Formula  Space group  System  Functional  Remark  Result  experimental value
aluminum tetraoxycarbide  I-4  -  HISS  without LO-TO splitting  highest Γ-point phonon frequency 867 cm-1  -
Sn5Ge4Si  Imm2  under +2.25% shear between [001] and [100]  PBEsol  -  calculated E_gap 0.0 eV  -
SrMn2Bi2  P-3m1  constrained to the CaMn2Bi2 lattice  LDA  -  net magnetic moment μ 1.8 μ_B/atom  -
TiAg2In  P2/m  -  vdW-DF  -  mean density of states in a window of roughly ±0.2 eV centred on EF 0.791 states/eV per atom; Fermi velocity averaged over the Fermi surface 3.016 10⁵ m/s  -
CaMnTe2O8  C2/m  -  PBEsol+DMFT  -  largest long-lived d-shell local moment in the paramagnetic state 2.954 μ_B; max. d-shell μ_inst 3.147 μ_B  -
β-MoGe2  I4/mmm  -  PET-MAD-S 1.6 (machine-learned potential)  -  min. optical phonon freq. at Γ (imag. as negative) 182.3 cm-1  -
Cd6MgS7  R3m  -  PET-MAD-S 1.6 (machine-learned potential)  -  bulk modulus 60 GPa  -
Hf2Co3Al  R-3m  -  PBEsol  -  min. optical phonon freq. at Γ (imag. as negative) 91.19 cm-1  -
ScTaC2  R-3m  -  r²SCAN+SOC  -  volume per atom 12 Å3/atom  -
GaAlP2  P-4m2  -1.6% isotropic strain within the (110) plane  PBEsol  without LO-TO splitting  highest Γ-point phonon frequency 457 cm-1  -
MgLaRu2Ge2  P4mm  -  rev-vdW-DF2  -  calculated E_gap 0.0 eV  -
Sc3NiCu2  P4/mmm  constrained to the Sc3NiZn2 lattice  r2SCAN  -  ρλ along the c-axis 12.41 10⁻¹⁶ Ω m²  -
hexagonal diamond tin  P6_3/mmc  -  mBJ  -  calculated E_gap 0.0 eV  Sn (α, Fd-3m): band gap 0.0 eV (300 K)
Na2MoO2S2  C2/c  -  HSE06  without LO-TO splitting  highest Γ-point phonon frequency 930 cm-1  -
KCuCl2  I-42d  -0.75% isotropic strain within the (001) plane  r²SCAN+D4  -  min. optical phonon freq. at Γ (imag. as negative) 48.97 cm-1; mean clamped-ion dielectric constant 3.166; long-wavelength index of refraction (isotropic average) 1.779  -
SrCu2Si2  I4/mmm  -  PBEsol  -  electrical resistivity at 300 K 10 μΩ cm  -